Calculated properties

manganese carbodiimide (MnCN₂) in P6₃/mmc; PBEsol (remark: not the ground state); volume 11.1 Å³ per atom
Ga₅Al₃Ca₂ in P2; PET-OMAD-S (machine-learned potential); volume 20.0 Å³ per atom
tI16-B₂CO; PBEsol; volume 6.4 Å³ per atom
GeSn₂Zn₃O₆ in P4mm, P = 1 GPa; r2SCAN+rVV10; volume 14.2 Å³ per atom